hexagonal GaNi2Y in P6_3/mmc, hexagonal, neutral Ni-on-Y antisite defect, 32-atom supercell, referenced to the pure elements; r²SCAN; defect formation energy: 3.45 eV
cubic K2SCl6 in Fm-3m, cubic; r²SCAN; theoretical widest gap near the Fermi level: 2.182 eV; theoretical gap between filled and empty levels: 2.182 eV
Ni2SiO4 spinel, Fe at the Ni position, sublattice concentration 1/8; BLYP; theoretical gap between filled and empty levels: 0.000 eV
orthorhombic AgSe3I in Pmna, orthorhombic, Br at the Se position (3-fold site), sublattice concentration 1/24; TPSSh (remark: doubtful: a hybrid seldom loses a moment, so this one has probably kept a false state from its start); net spin moment of the cell: 0.000 μB; largest spin moment on one atom: 0.000 μB
cubic InOsBa2O6 in Fm-3m, cubic, neutral O vacancy defect, simulation box of 40 atoms; HSEsol (remark: not the ground state); theoretical widest gap near the Fermi level: 1.604 eV; theoretical gap between filled and empty levels: 1.604 eV; net spin moment of the cell: 12 μB; largest spin moment on one atom: 1.637 μB
RbNa2H3 in Immm, (100) surface, 7.6 Å film; GGA-PBEsol; electron affinity: 1.08 eV
hexagonal AlCo3Nb2 in P6_3/mmc, hexagonal; r²SCAN; volume: 13.0 Å³ per atom
monoclinic ReWMo3S9Te in Cm, monoclinic; r2SCAN+D3(BJ); density: 6.314 g/cm³; mean distance to the nearest neighbour: 2.412 Å; lattice constant a: 18.05 Å; lattice constant b: 3.227 Å; lattice constant c: 9.729 Å; β of the conventional cell: 94.74 °
(101) tetragonal Pd4Pt5Ru surface in P4/mmm, tetragonal, 10.8-Å-thick slab; N12 (remark: doubtful); density of states within about 0.2 eV of the Fermi level: 1.833 states/eV per atom
cubic Ti4P3 in I-43d, cubic, neutral Ti vacancy defect, P-rich environment, 28 atoms per supercell; r²SCAN; defect formation energy: -0.13 eV
(0001) rhombohedral Ag3Sc2Mg2 surface in R-3m, rhombohedral, 14.2-Å-thick slab; HSE12s; work function: 3.68 eV
Au2Al, (110) film, about 8 Å thick, with Ga for the outermost Al; r²SCAN; work function: 4.66 eV
triclinic Tl2AgAsSe4 in P1, triclinic, neutral interstitial H, 32-atom supercell, referenced to the pure elements; optB88-vdW (remark: doubtful: it includes the strain energy of another functional's geometry); defect formation energy: 1.10 eV
Ba2SrCaTe4 in P2/m, Sb substituting for Te (next to 3 Ba, 2 Ca and 1 Sr), 1 in 16; r2SCAN+rVV10; substitution energy: 2.59 eV
(100) tetragonal FeRuLaP2 surface in I-4m2, tetragonal, 5.9-Å-thick slab; HISS; density of states within about 0.2 eV of the Fermi level: 0.269 states/eV per atom
rhombohedral NbTi3C2N2 in R3m, rhombohedral, P at the C position (next to 6 Ti), sublattice concentration 1/8; GGA-PBEsol; substitution energy: 1.24 eV